Computed values

formula  functional  remark  thermochemical threshold energy at 0 K [eV]
gas-phase dissociative electron attachment e⁻ + SnMe2(OH) → SnMe(OH) + CH3⁻  ωB97M-V//ωB97X-D3(BJ)  not checked against measurements  1.21